Computed values

We ran HSE06 on r2SCAN geometries on an O atom (bonded to 2 In, 1 Ga and 1 Zn; 2.39 Å from the defect) at an O vacancy holding one H (charge +1; as H on metal; the missing O was bonded to 1 In and 2 Ga; nearest metals Ga at 1.8 Å, Ga at 2.0 Å, In at 2.5 Å, In at 3.2 Å and Zn at 3.2 Å) in melt-quenched amorphous InGaZnO4 (quench rate 270 K/ps) (remark: such values missed their lab check; a learned potential made the glass; includes a lasting rearrangement of the glass) and found that its quadrupole coupling C_Q of ¹⁷O is 3.31 MHz.
We ran HSE06 on r2SCAN geometries on an O atom (bonded to 1 In, 1 Ga and 1 Zn; 3.07 Å from the defect) at an O vacancy holding one H (charge +1; as H on metal; the missing O was bonded to 1 In and 2 Zn; nearest metals Zn at 1.8 Å, Zn at 1.9 Å, In at 2.8 Å, Zn at 2.8 Å and Zn at 3.3 Å) in non-crystalline In–Ga–Zn oxide with [In]:[Ga]:[Zn] = 1:1:2 (remark: such values missed their lab check; a learned potential made the glass) and found that its quadrupole coupling C_Q of ¹⁷O is 4.65 MHz.
We ran r2SCAN on an O atom (bonded to 2 Ga and 1 Zn at 1.82 to 2.04 Å) in amorphous ternary oxide containing gallium and zinc in a mole ratio of 1 to 1 (defect-free, melt-quenched sample 1) (remark: such values missed their lab check; a learned potential made the glass) and found that its quadrupole coupling C_Q of ¹⁷O is 5.71 MHz and its field-gradient asymmetry η is 0.67.
When an O atom (bonded to 1 In and 2 Zn; 2.65 Å from the defect) at interstitial H (charge -1; as a hydroxyl; nearest metals Zn at 2.4 Å, Zn at 2.5 Å, In at 2.7 Å, In at 2.7 Å and In at 3.5 Å) in amorphous ternary oxide containing indium and zinc in a mole ratio of 5 to 1 is calculated with LAK on r2SCAN geometries (remark: such values missed their lab check; a learned potential made the glass; it may ionize in a larger cell; metals trap two of the electrons, and in HSE06 such forms are almost never as stable as charge +1; includes a lasting rearrangement of the glass), the quadrupole coupling C_Q of ¹⁷O is 4.33 MHz.